formula & symmetry & system & theory & result \\
\hline
IrCuAl$_2$ & Cmme & - & N12 & density of states within about 0.2 eV of the Fermi level 0.078 states/eV per atom \\
NbFeIrNi & Pmmm & under biaxial strain of -1.5% in the (001) plane & PBEsol & density of states within about 0.2 eV of the Fermi level 0.657 states/eV per atom; mean Fermi velocity 3.490 10⁵ m/s; spin polarisation near the Fermi level -36.09 %; largest spin moment on one atom 1.603 μB; orbital moment of the most magnetic element 0.068 μB; energy relative to the unstrained cell 7.377 meV/atom \\
MoSe2 & P-3m1 & on the lattice of NbSe2 & r2SCAN-L & density of states within about 0.2 eV of the Fermi level 0.540 states/eV per atom; mean Fermi velocity 2.748 10⁵ m/s \\
NbCrN & P4/nmm & (100) plane strained biaxially by +1.6%, remaining dimensions unchanged & HSE06 & density of states within about 0.2 eV of the Fermi level 0.277 states/eV per atom \\
FeCoCd & P3m1 & - & SOGGA11 & density of states within about 0.2 eV of the Fermi level 1.167 states/eV per atom; spin polarisation near the Fermi level -59.46 %; largest spin moment on one atom 2.578 μB \\
Mo$_4$ZrN$_4$ & I4/m & - & HSE12s & density of states within about 0.2 eV of the Fermi level 0.337 states/eV per atom \\
YVO$_3$ & Pm$\bar{3}$m & - & PBEsol+U+SOC & density of states within about 0.2 eV of the Fermi level 0.523 states/eV per atom; largest orbital moment on one atom, in size 0.006 μB \\
CuIn$_5$ & P4/mmm & under biaxial strain of -1.5% in the (100) plane & LDA & density of states within about 0.2 eV of the Fermi level 0.428 states/eV per atom; energy relative to the unstrained cell 2.100 meV/atom; mean in-plane stress, positive in tension -0.815 GPa \\